uncovered (111) face of copper, surface Cu atom (bonded to 9 Cu, and to Sb of the adsorbate; level with the adsorbate-free surface's top heavy atom; one of 3 alike) beside intact adsorbed SbMe3, at a coverage of 1.14/nm² by r2SCAN+rVV10 => minimum Cu–Cu bond length 2.49 Å, longest Cu–Cu bond length 2.54 Å, bond length between surface Cu and adsorbate Sb 2.72 Å